In2Ga3AuBi6 [P3m1] | r2SCAN meta-GGA | density of states within about 0.4 eV of the Fermi level: 0.284 states/eV per atom
MoPtS4 [P-3m1] | DFT-LDA | density of states within about 0.4 eV of the Fermi level: 0.346 states/eV per atom
hexagonal epsilon-NbN | DFT (PBEsol) | energy of formation: -1.18 eV/atom; vs lab value: NbN (phase not stated): formation enthalpy -59 kcal/mol (298 K)
YAl3O6 [C2/m] | DFT (PBEsol) | mean electron mass: 0.39 m_e
TiMn5Sn2 [Amm2] | PET-OMat-S (machine-learned potential) | volume: 14.6 Å³/atom
HfNbV2O8 [P2], spins alternating (001) planes | optB86b-vdW | largest spin moment on one atom: 1.412 μB
Rb2ZnCuCl6 [P-3m1] | DFT (PBEsol) | volume: 24.5 Å³/atom
B2S2Te [I41md] | PET-MAD-S 1.6 (machine-learned potential) (remark: without LO-TO splitting) | top optical phonon: 751 cm-1
SnGe3 [R3m], +1% biaxial strain in the (11-20) plane | DFT-LDA | density of states within about 0.2 eV of the Fermi level: 0.077 states/eV per atom
MgZnSnGeO6 [R3] | RPBE | hole mass (harmonic mean over directions): 2.540 m_e
VMoSe2Te2 [P-6m2] | DFT-LDA | net moment: 0.15 μB/atom
Cd4HfSnO8 [P2/m] | MACE-MPA-0 (machine-learned potential) | bulk modulus: 132 GPa
CdZnO2 [P3m1], -1.5% biaxial strain in the (0001) plane | AM05 | computed band gap: 0.00 eV
Mg2CdZnO4 [C2/m], +2% biaxial strain in the (100) plane | HSE06+D3(BJ)-ATM | computed smallest direct gap: 2.861 eV
GaAl2F9 [P-3m1] | DFT (PBE) | mean electron mass: 0.57 m_e
AgLaO2 [P63/mmc] | DFT (PBEsol) | volume: 18.9 Å³/atom